Calculated properties

SnY₂Sb [#63] / r²SCAN+rVV10 / barycentre of the filled part of the Sb 5s band referenced to the Fermi energy: -9.27 eV / 5p orbital population per Sb atom (occupied states): 3.9 / barycentre of the filled part of the Sb 5p band referenced to the Fermi energy: -2.41 eV
UNiBa₂S₅ [#36] / r²SCAN+rVV10 / barycentre of the filled part of the U 5f band referenced to the Fermi energy: -1.33 eV / 3p orbital population per S atom (occupied states): 4.9 / barycentre of the filled part of the S 3p band referenced to the Fermi energy: -3.08 eV
Mn₁₂U₂P₇ [#174] / r2SCAN meta-GGA / barycentre of the filled part of the P 3p band referenced to the Fermi energy: -4.82 eV
BiAgTlBr₆ [#163] / r²SCAN+rVV10 / barycentre of the filled part of the Bi 6s band referenced to the Fermi energy: -10.14 eV / 6p orbital population per Bi atom (occupied states): 2.0 / 4p orbital population per Br atom (occupied states): 5.4 / barycentre of the filled part of the Br 4p band referenced to the Fermi energy: -2.34 eV